Calculated properties

At the r2SCAN level, the (010) surface of PbCd4S5 (C2/m) (5.8 Å film) shows a valence band maximum below the vacuum level of 4.89 eV. According to PBEsol, the (0001) surface of hexagonal Na3Sb (P63/mmc) (14.2 Å film) has a valence band maximum below the vacuum level of 2.84 eV. Experimentally, Na3Sb (P63/mmc) has an ionisation energy of 3.1 eV (film, effective photoemission threshold of photocathode). According to LDA, the (11-20) surface of InGaAsSb (R3m) (6.6 Å film) has a valence band maximum below the vacuum level of 4.91 eV. According to PBE0, a (11$\bar{2}$0)-oriented surface of InGa$_{2}$PAs$_{2}$ (P3m1, trigonal) (10.3 Å thick film) has a valence band maximum below the vacuum level of 5.75 eV.